{"formula": "orthorhombic Fe₃Ga", "sg": "#71", "case": "-1% [010] uniaxial strain", "xc": "HSE06", "mean density of states in a window of roughly ±0.2 eV centred on EF [states/eV per atom]": 0.349, "spin polarization around the Fermi energy [%]": -34.64, "maximum spin magnetic moment on a single atom [μ_B]": 3.131, "strain energy per atom [meV/atom]": 0.450, "uniaxial stress σ (positive in tension) [GPa]": -1.327, "expt.": "unstrained Fe3Ga (Fm-3m): ordered moment = 2.18 μB (for Fe, 298 K, site D)"}
{"formula": "rhombohedral MgVCl₆", "sg": "#148", "xc": "r2SCAN", "total magnetic moment per atom [μB/atom]": 0.12}
{"formula": "rhombohedral TlScF₆", "sg": "#148", "case": "at 20 gigapascals", "xc": "HSE06", "lattice constant a [Å]": 4.757, "c lattice constant [Å]": 14.06, "mass per unit volume [g/cm³]": 6.568, "mean nearest-neighbor separation [Å]": 1.976, "shortest Sc–X distance (X in the first shell) [Å]": 1.959, "longest Sc bond length in the first coordination shell [Å]": 1.959}
{"formula": "orthorhombic ordered Ge₀.₂₅Si₀.₇₅", "sg": "#59", "xc": "PBEsol", "V/N [A^3/atom]": 20.6}
{"formula": "rhombohedral Se₄O₉", "sg": "#148", "case": "ε_biax = -1% in the (0001) plane", "xc": "r2SCAN+D3(BJ)", "perpendicular strain ε⊥ along the (0001) normal [%]": 0.407}
{"formula": "cubic ReRhCoSi", "sg": "#216", "xc": "r2SCAN", "remark": "without LO-TO splitting", "ω_max(Γ) [cm⁻¹]": 235}
{"formula": "triclinic CsLiTeBr₅Cl", "sg": "#1", "xc": "PET-OMAD-S (machine-learned potential)", "isotropic shear modulus μ (Hill approximation) [GPa]": 4.44, "aggregate Young's modulus Y (VRH) [GPa]": 11.76, "highest Γ-point phonon frequency of the simulation cell [cm⁻¹]": 273.5, "mixing energy relative to CsLiTeCl₆ and CsLiTeBr₆ in the P312 structure [meV/atom]": -1.096, "νH": 0.325, "longitudinal acoustic velocity (polycrystalline average) [km/s]": 2.201}
{"formula": "tetragonal Rb₂ScCl₅", "sg": "#123", "xc": "PET-OMat-S (machine-learned potential)", "single-crystal elastic constant C44 [GPa]": 1.34, "νH": 0.334}